First-principles data

MACE-MPA-0 (machine-learned potential) gives Ba₇GaBi₂O₂ (barium gallium bismuth oxide) (I4/mmm, tetragonal) (remark: without LO-TO splitting) a maximum zone-center phonon frequency (no LO-TO splitting) of 181 1/cm.
MACE-MPA-0 (machine-learned potential) gives TlGaAl₃O₈ (thallium gallium aluminum oxide) (Cm, monoclinic) (remark: without LO-TO splitting) a maximum zone-center phonon frequency (no LO-TO splitting) of 674 1/cm.
SevenNet-l3i5 (machine-learned potential) gives PdCu₆Ge (palladium copper germanide) (P-6m2, hexagonal) (remark: without LO-TO splitting) a maximum zone-center phonon frequency (no LO-TO splitting) of 241 1/cm.
DFT (PBEsol) predicts that Ca7Sb3O2 (I4/mmm) (remark: without LO-TO splitting) has a maximum zone-center phonon frequency (no LO-TO splitting) of 333 1/cm.